Simulation summary

β-Si3N4 in P63/m, As on Si's site, charge -2, spin 1/2, about C1 symmetry, nucleus: N with 2 Si at 1.64 Å, 2.46 Å from the atom with the most spin by HSE06 hybrid DFT (remark: this charge is never the stable one) → principal ¹⁴N hyperfine value (smallest in size) 37.7 MHz, principal ¹⁴N hyperfine value (middle in size) 37.8 MHz, principal ¹⁴N hyperfine value (largest in size) 55.5 MHz, core-polarization part of the isotropic ¹⁴N hyperfine coupling -5.16 MHz